Simulation summary

## YZn2Ge [Amm2]
DFT-HSE06 results
calculated bandgap: 0.00 eV

## AlPtS2 [R-3m]
DFT-PBEsol results
incompressibility: 103 GPa